{"compound": "Fe7 Si2 W3", "space_group": "P3m1, no. 156", "method": "r²SCAN", "remark": "the magnetic order is undecided", "magnetization M [μ_B/atom]": 0.00}
{"compound": "Ba2 Hf1 Nb4 O9", "space_group": "P4/mmm, no. 123", "system": "double counting: following, bands: r2scan, kelvin: 600", "method": "r²SCAN+DMFT at 600 K", "spectral weight on magnetic ions normalised to the total at the poorer edge of the DMFT energy gap, assigned 0 if there is no gap or a broad band sets it [%]": 0.00}